Rh7Li (space group Fm-3m, cubic) by DFT (PBEsol) (remark: without LO-TO splitting) -> top zone-centre optical mode 421 cm-1
Co3CuO (space group Pm-3m, cubic) by BEEF-vdW -> magnetic moment per atom 0.8 μB/atom